First-principles data

Q: What does PBEsol (partly with r²SCAN force constants) + T-matrix and Boltzmann transport give for the point defect Pb_C in 4H-SiC (4H polytype, hexagonal C site, neutral charge state, defect concentration 1 × 10²⁰ cm⁻³, orientationally averaged) (remark: the same calculation in r2SCAN missed its lab check; from a small supercell, whose images affect the defect strongly)?
A: The lattice thermal conductivity at 300 K (with only the defect's mass change) is 122 W/(m K) and the lattice thermal conductivity at 300 K (with only the defect's force-constant change) is 252 W/(m K).

Task: estimate the r²SCAN + T-matrix and Boltzmann transport result for interstitial Mn in C [Fd-3m] (charge +1, no free-carrier scattering, 1e20 defects/cm³) (remark: this method missed its lab check on dopants that give free carriers; rough, as a distortion around the defect is nearly unstable).
Answer: lattice thermal conductivity at 300 K (with only the defect's force-constant change, as if it had no mass) 388 W/(m K)

Q: What does PBEsol (partly with r²SCAN force constants) + T-matrix and Boltzmann transport give for the point defect Zr_Zn in ZnInGaO4 [R3m] (ordered approximant, 1e20 defects/cc, each with charge +2, excl. free-carrier scattering, directional avg.) (remark: the same calculation in r2SCAN missed its lab check on dopants that give free carriers; the real, disordered material conducts heat much less well)?
A: The lattice thermal conductivity at 300 K (with only the defect's mass change) is 22.5 W/(m K).

Task: estimate the r²SCAN + T-matrix and Boltzmann transport result for Mo on Al's site in wurtzite AlN [P63mc] (charge +3, no free-carrier scattering, 1e20 defects/cm³, averaged over directions) (remark: this method missed its lab check on dopants that give free carriers; the defect's scattering is probably a little low).
Answer: lattice thermal conductivity at 300 K (free paths limited by boundaries to 20 nm) 24.4 W/(m K), lattice thermal conductivity at 300 K (free paths limited by boundaries to 100 nm) 44.3 W/(m K) and lattice thermal conductivity at 300 K (free paths limited by boundaries to 1000 nm) 70.4 W/(m K)